Crystal	Symmetry	Theory	Result
LiBF4	P3121	DFT-r2SCAN	electronic dielectric constant 1.68; minimum optical vibrational frequency 32 cm^-1; wavenumber of the highest vibrational mode at the Brillouin zone center with TO–LO splitting 1162 cm^-1; Pekar factor 1/ε<sub>∞</sub> − 1/ε_0 0.320
rhombohedral lithium tetrasilicate	R-3	DFT-r2SCAN	electronic dielectric constant 2.16